Computed values

According to r2SCAN+rVV10, (ZnO)0.687(GeO2)0.287(Al2O3)0.026 glass (remark: a learned potential made the glass) has a mean Z*_Al of 2.78 e, a mean Z*_Ge of 3.38 e, a mean Z*_O of -1.92 e and a mean Z*_Zn of 2.11 e.
According to r2SCAN+rVV10, (HfO2)0.604(Al2O3)0.157(La2O3)0.101(TiO2)0.138 glass (remark: a learned potential made the glass) has a mean Z*_Al of 2.95 e, a mean Z*_Hf of 4.85 e, a mean Z*_La of 4.23 e, a mean Z*_O of -2.37 e and a mean Z*_Ti of 4.58 e.
At the r2SCAN+rVV10 level, (Y2O3)0.383(HfO2)0.438(Ta2O5)0.18 glass (remark: a learned potential made the glass) shows a mean Z*_Hf of 4.89 e, a mean Z*_O of -2.43 e, a mean Z*_Ta of 5.56 e and a mean Z*_Y of 3.91 e.
According to r2SCAN+rVV10, (TiO2)0.549(ZrO2)0.352(La2O3)0.099 glass (remark: a learned potential made the glass) has a mean Z*_La of 4.44 e, a mean Z*_O of -2.59 e, a mean Z*_Ti of 4.88 e and a mean Z*_Zr of 5.34 e.
At the r2SCAN+rVV10 level, (TiO2)0.936(La2O3)0.064 glass (remark: a learned potential made the glass) shows a mean Z*_La of 4.54 e, a mean Z*_O of -2.64 e and a mean Z*_Ti of 5.21 e.
At the r2SCAN+rVV10 level, La0.46Hf0.38Si0.16O1.615N0.103 glass (remark: a learned potential made the glass) shows a mean Z*_Hf of 4.67 e, a mean Z*_La of 4.13 e, a mean Z*_N of -2.86 e, a mean Z*_O of -2.42 e and a mean Z*_Si of 3.22 e.
At the r2SCAN+rVV10 level, (ZnO)0.773(Ga2O3)0.227 glass (remark: a learned potential made the glass) shows a mean Z*_Ga of 2.83 e, a mean Z*_O of -1.99 e and a mean Z*_Zn of 2.08 e.
According to r2SCAN+rVV10, (SiO2)0.684(Al2O3)0.197(Y2O3)0.118 glass (remark: a learned potential made the glass) has a mean Z*_Al of 2.76 e, a mean Z*_O of -1.79 e, a mean Z*_Si of 3.23 e and a mean Z*_Y of 3.60 e.
According to r2SCAN+rVV10, (TiO2)0.743(Nb2O5)0.047(TeO2)0.209 glass (remark: a learned potential made the glass) has a mean Z*_Nb of 6.34 e, a mean Z*_O of -2.55 e, a mean Z*_Te of 4.67 e and a mean Z*_Ti of 5.24 e.
According to r2SCAN+rVV10, (HfO2)0.601(SrO)0.301(Al2O3)0.036(ZrO2)0.062 glass (remark: a learned potential made the glass) has a mean Z*_Al of 2.76 e, a mean Z*_Hf of 4.65 e, a mean Z*_O of -2.34 e, a mean Z*_Sr of 2.56 e and a mean Z*_Zr of 4.82 e.
At the r2SCAN+rVV10 level, (La2O3)0.418(SiO2)0.426(ZrO2)0.156 glass (remark: a learned potential made the glass) shows a mean Z*_La of 4.07 e, a mean Z*_O of -2.28 e, a mean Z*_Si of 3.21 e and a mean Z*_Zr of 4.59 e.
At the r2SCAN+rVV10 level, Si0.88Zr0.12O0.24N1.173 glass (remark: a learned potential made the glass) shows a mean Z*_N of -2.51 e, a mean Z*_O of -2.16 e, a mean Z*_Si of 3.30 e and a mean Z*_Zr of 4.58 e.
According to r2SCAN+rVV10, (SiO2)0.74(La2O3)0.105(TiO2)0.155 glass (remark: a learned potential made the glass) has a mean Z*_La of 3.97 e, a mean Z*_O of -1.85 e, a mean Z*_Si of 3.36 e and a mean Z*_Ti of 3.97 e.
According to r2SCAN+rVV10, amorphous C38H24B20N18 at 3.118 g/cm³ (remark: a learned potential made the glass; the glass is under strong stress) has a mean Z*_B of 1.57 e, a mean Z*_C of -0.13 e, a mean Z*_H of 0.20 e and a mean Z*_N of -1.85 e.
At the r2SCAN+rVV10 level, Al0.72B0.28O0.814N0.458 glass (remark: a learned potential made the glass) shows a mean Z*_Al of 2.75 e, a mean Z*_B of 1.99 e, a mean Z*_N of -2.15 e and a mean Z*_O of -1.91 e.
At the r2SCAN+rVV10 level, amorphous Hf71Al19Zr10 oxide (remark: a learned potential made the glass) shows a mean Z*_Al of 3.00 e, a mean Z*_Hf of 4.92 e, a mean Z*_O of -2.40 e and a mean Z*_Zr of 4.99 e.
At the r2SCAN+rVV10 level, Ge15P12Se73 glass (remark: a learned potential made the glass) shows a mean Z*_Ge of 2.35 e, a mean Z*_P of 1.39 e and a mean Z*_Se of -0.72 e.
At the r2SCAN+rVV10 level, Ge25Si6Te41Se28 glass (remark: a learned potential made the glass) shows a mean Z*_Ge of 2.17 e, a mean Z*_Se of -1.61 e, a mean Z*_Si of 2.40 e and a mean Z*_Te of -0.58 e.
At the r2SCAN+rVV10 level, As7Se60S33 glass (remark: a learned potential made the glass) shows a mean Z*_As of 1.48 e, a mean Z*_S of -0.30 e and a mean Z*_Se of 0.00 e.
At the r2SCAN+rVV10 level, (Ga2O3)0.74(Al2O3)0.26 glass (remark: a learned potential made the glass) shows a mean Z*_Al of 2.86 e, a mean Z*_Ga of 2.93 e and a mean Z*_O of -1.94 e.
At the r2SCAN+rVV10 level, (ZnO)0.7(ZrO2)0.3 glass (remark: a learned potential made the glass) shows a mean Z*_O of -2.32 e, a mean Z*_Zn of 2.16 e and a mean Z*_Zr of 5.04 e.
According to r2SCAN+rVV10, amorphous In79Ga21 oxide (remark: a learned potential made the glass) has a mean Z*_Ga of 3.01 e, a mean Z*_In of 3.26 e and a mean Z*_O of -2.14 e.
At the r2SCAN+rVV10 level, amorphous Sn58Ge28In14 oxide (remark: a learned potential made the glass) shows a mean Z*_Ge of 3.57 e, a mean Z*_In of 3.41 e, a mean Z*_O of -1.99 e and a mean Z*_Sn of 4.07 e.
According to r2SCAN+rVV10, As7Se93 glass (remark: a learned potential made the glass) has a mean Z*_As of 1.46 e and a mean Z*_Se of -0.10 e.